DFT results

Calculations on Zn<sub>5</sub>CuPt<sub>6</sub> (space group Immm) with r2SCAN meta-GGA yield an average imaginary part of the interband relative permittivity (800–2500 nm) of 18.
Calculations on IrLa<sub>4</sub>AsS<sub>2</sub> (space group P2/m) with r2SCAN+rVV10 yield an average imaginary part of the interband relative permittivity (800–2500 nm) of 7.8.
Calculations on ZnCuMg<sub>2</sub> (space group P4/mmm) with r2SCAN meta-GGA yield an average imaginary part of the interband relative permittivity (800–2500 nm) of 41.
With r2SCAN meta-GGA, we obtain for Ru<sub>3</sub>V (space group P6<sub>3</sub>/mmc) an average imaginary part of the interband relative permittivity (800–2500 nm) of 60.
With r2SCAN meta-GGA, we obtain for Ni<sub>3</sub>MgSr<sub>2</sub>As<sub>4</sub> (space group P-4m2) an average imaginary part of the interband relative permittivity (800–2500 nm) of 26.
With r2SCAN meta-GGA, we obtain for BiAuPd<sub>4</sub> (space group C2/m) an average imaginary part of the interband relative permittivity (800–2500 nm) of 47.
Calculations on TiRh3 (space group P63/mmc) with r2SCAN meta-GGA yield an average imaginary part of the interband relative permittivity (800–2500 nm) of 39.
With r2SCAN meta-GGA, we obtain for GaBa (space group Pnma) an average imaginary part of the interband relative permittivity (800–2500 nm) of 18.
With r2SCAN meta-GGA, we obtain for ε-Fe<sub>2</sub>C (space group P-31m) an average imaginary part of the interband relative permittivity (800–2500 nm) of 37.
With r2SCAN meta-GGA, we obtain for Sn<sub>2</sub>Ga<sub>3</sub>Mg<sub>8</sub> (space group Cmmm) an average imaginary part of the interband relative permittivity (800–2500 nm) of 26.
With r2SCAN meta-GGA, we obtain for Sn<sub>2</sub>Ag<sub>2</sub>Mg<sub>2</sub>Ca (space group R-3m) an average imaginary part of the interband relative permittivity (800–2500 nm) of 7.9.
Calculations on Li3Au5 (space group Cmmm) with r2SCAN meta-GGA yield an average imaginary part of the interband relative permittivity (800–2500 nm) of 49.